CaRh3Ge2 (space group P6/mmm, #191)
functional: PET-OMAD-S (machine-learned potential)
elastic constant C44: 81.83 GPa
Poisson's ratio νH in the Hill approximation: 0.280
longitudinal sound velocity vl (polycrystalline): 5.469 km s⁻¹
polycrystalline transverse sound velocity: 3.022 km s⁻¹
ΘD (elastic): 392.0 K

Mg4Co (space group I4/m), Cd substituting for Mg, 1 in 20
functional: SOGGA
mean density of states in a window of roughly ±0.4 eV centred on EF: 0.564 states/eV per atom

AlGa3S4F4 (space group P3m1)
functional: rVV10
elastic constant C33: 40.94 GPa
elastic constant C44: 11.51 GPa
maximum zone-centre vibrational frequency of the computational cell: 775.1 cm-1
mixing enthalpy with respect to P3m1 GaSF and P3m1 AlSF: 0.852 meV per atom
Poisson's ratio νH in the Hill approximation: 0.280

Zr3RuRh2 (space group P-3m1), Sc substituting for Zr (next to 5 Rh and 3 Ru), 1 in 18
functional: r²SCAN+D3(BJ)+SOC
remark: doubtful: it includes the strain energy of another functional's geometry
substitution energy E_sub: -0.58 eV